Simulation summary

Pd2Si (P-62m), 0.2 at.% excess Si by PBEsol + transition-state theory with r2SCAN vibrations (remark: the same calculation in r2SCAN missed its lab check on diffusion in compounds; the vibrations may not be converged with the k-points; a lower path may exist; the crystal distorts easily, so it may depend on the cell; may be far off, as the crystal is nearly unstable) -> common logarithm of the basal-plane net-transport diffusivity (not the tracer value) of whole formula units in cm²/s at 100 °C -35.6, common logarithm of the basal-plane net-transport diffusivity (not the tracer value) of whole formula units in cm²/s at 300 °C -23.5, common logarithm of the basal-plane net-transport diffusivity (not the tracer value) of whole formula units in cm²/s at 400 °C -20.1